Compound  Symmetry  Theory  Result  experiment
Ti₇Sc₅Mg₆S₂₄  No. 164  DFT (r2SCAN)  crystallographic density Dx 2.85 g cm⁻³; cohesive energy (E_coh) 4.97 eV/atom  -
Ta₂AuCuSe₅  No. 12  r²SCAN+rVV10  net magnetic moment μ 0.00 μB per atom  -
GaIn₃Fe₂O₉  No. 63  r²SCAN+U+rVV10  crystallographic density Dx 6.38 g cm⁻³; decomposition energy (negative if stable) 10 meV/atom  -
NbO₂  No. 139  r²SCANh  formation energy from the elements -2.61 eV/atom  NbO2 (I41/a): formation enthalpy = -799 kJ/mol (298 K)
ScW2Re2C4  P63mc  DFT (r2SCAN)  formation energy from the elements -0.19 eV/atom  -
CdK₄AsP  No. 107  hybrid DFT (HSE06)  calculated minimum direct band gap 0.85 eV; calculated electronic band gap Eg with SOC included 0.79 eV  -
Zn₂N  No. 166  DFT (r2SCAN)  formation energy from the elements 0.12 eV/atom  -
WBiO₄  No. 33  r²SCAN+U  formation energy from the elements -1.86 eV/atom  -
KRb₂I₂  No. 156  rev-vdW-DF2  formation energy from the elements -1.20 eV/atom  -
CuIrSi₂  No. 26  DFT (r2SCAN)  atomic volume 13.8 Å³/atom  -
MnTa  No. 221  DFT (PBEsol)  atomic volume 13.8 Å³/atom  -
Sn₃AlAg₂Ge₃  No. 63  DFT (r2SCAN)  crystallographic density Dx 5.99 g cm⁻³; decomposition energy (negative if stable) 68 meV/atom; cohesive energy (E_coh) 3.37 eV/atom; DOS at the Fermi level 0.12 per eV per atom  -